First-principles data

formula; space group; functional; remark; elastic stiffness C44 [GPa]; elastic stiffness C55 [GPa]; elastic stiffness C66 [GPa]; elastic stiffness C15 [GPa]; elastic stiffness C25 [GPa]; elastic stiffness C35 [GPa]
BiTeSe; C2/m; r2SCAN+rVV10; elastically unstable; -2.8; 6.1; 2.0; 5.9; 3.5; -9.0